Simulation summary

HISS predicts that Ag2TiN2 (P-3m1) has a DOS within ~0.2 eV of E_F of 0.182 states/eV per atom, a G_Hill of 68.21 GPa, an isotropic Young's modulus in the Voigt–Reuss–Hill (VRH) scheme of 178.6 GPa, a single-crystal elastic constant C11 of 311.7 GPa, a single-crystal elastic constant C12 of 107.7 GPa and a single-crystal elastic constant C13 of 92.60 GPa.
MACE-MPA-0 (machine-learned potential) gives rhombohedral BiAlO3 (R3c) (+2% biaxial strain in the (10-10) plane) a strain energy per atom of 5.066 meV atom⁻¹ and an average in-plane stress (tensile positive) of 3.186 GPa.
PET-OMat-S (machine-learned potential) gives Co6AgRu2Al6 (Fmmm, no. 69) a V/N of 12.7 Å³/atom.
WC predicts that PtNi2In (I-4m2, no. 119) has a DOS within ~0.2 eV of E_F of 1.300 states/eV per atom and an average Fermi velocity of 2.291 10⁵ m/s.
rVV10 predicts that C2H9N4O4P (Cc) (remark: doubtful) has a conduction-band effective mass of 3.01 m_0.
DFT-r2SCAN gives Pt2NiAuAl6 (P3m1, no. 156) a formation energy per atom of -0.80 eV/atom.
PET-OMat-S (machine-learned potential) predicts that V2Al (I4/mcm, no. 140) has a ΔE (vs. I4/mmm phase) of 260.4 meV atom⁻¹.
PET-OMAD-S (machine-learned potential) predicts that InPbBi (Cm, no. 8) (remark: without LO-TO splitting) has a highest Γ-point phonon frequency of 98 cm-1.
DFT-PBEsol gives GdH3 (gadolinium(III) hydride) (P63/mmc, no. 194) ((0001) biaxial strain, ε = +1%) a strain component in the direction normal to (0001) of -0.212 %.
DFT-PBEsol gives Sr2TcO4 (I4/mmm, no. 139) a formation energy per atom of -2.44 eV/atom.
HSEsol predicts that Nb5CrN6 (C2/m, no. 12) (remark: not the ground state) has a highest spin moment of any atom of 2.539 μB.
DFT-r2SCAN predicts that MnIn2SnO6 (R3, no. 146) ((10-10) biaxial strain, ε = -1.5%) has a DOS within ~0.2 eV of E_F of 0.107 states/eV per atom, a spin polarization near E_F of 99.24 %, a highest spin moment of any atom of 4.518 μB, a strain energy per atom of 4.497 meV atom⁻¹ and an average in-plane stress (tensile positive) of -3.640 GPa.
PBEsol+SOC gives C15 uranium dialuminide a DOS within ~0.2 eV of E_F of 1.829 states/eV per atom, a highest spin moment of any atom of 1.697 μB and a maximum absolute local orbital moment of 1.549 μB.
PET-OMat-S (machine-learned potential) gives TaIr5 (C2/m) a G_Hill of 179.0 GPa, an isotropic Young's modulus in the Voigt–Reuss–Hill (VRH) scheme of 451.0 GPa, a Poisson's ratio (Hill) of 0.260, a polycrystalline P-wave velocity of 5.113 km/s, a speed of sound (shear waves, polycrystal) of 2.913 km/s and an elastic Debye temperature θ_D of 391.0 K.
TM gives UFeAl (P-62m) (remark: doubtful) a DOS within ~0.2 eV of E_F of 1.655 states/eV per atom, a spin polarization near E_F of 42.07 % and a highest spin moment of any atom of 1.446 μB.
DD-r2SCANH+SOC gives 3R-LaCuO2 ((10-10) biaxial strain, ε = -0.8%) a theoretical lowest direct bandgap of 4.491 eV.
DFT-PBEsol gives CdMoF6 (P63/mmc, no. 194) a theoretical E_g of 0.00 eV.
optB86b-vdW gives C4H5BrClN3 (P-1, no. 2) (remark: doubtful) a reciprocal of the direction-averaged inverse hole effective mass of 1.987 m_0.
DFT-HSE06 gives ZrPt2Si2 (I4/mmm, no. 139) (remark: doubtful: it includes the strain energy of another functional's geometry) a formation energy per atom of -0.97 eV/atom.
DFT-HSE06 gives FeGa6Ge2 (P-62m, no. 189) a DOS within ~0.2 eV of E_F of 0.243 states/eV per atom.
DFT-r2SCAN predicts that FeNi2S4 (C2/m, no. 12) (constrained to the FeV2S4 lattice) (remark: doubtful) has a polycrystalline P-wave velocity of 5.399 km/s, a speed of sound (shear waves, polycrystal) of 2.955 km/s and an elastic Debye temperature θ_D of 393.0 K.
PBE0 predicts that HfZrPtS3Se3 (Cm, no. 8) (remark: doubtful) has an imaginary refractive index (589 nm) of 0.049.
DFT-r2SCAN gives ordered SrCuSi0.5Ge1.5 (Amm2, no. 38) a V/N of 20.3 Å³/atom.
BEEF-vdW predicts that La4CoRh5Sn4 (Pm) (remark: doubtful: it includes the strain energy of another functional's geometry) has a formation energy per atom of -0.60 eV/atom.